First-principles data

We ran revPBE on a (111)-oriented slab of LiAl3 (thickness ≈ 12 Å) (remark: doubtful) and found that its DOS within ~0.2 eV of E_F is 0.401 states/eV per atom.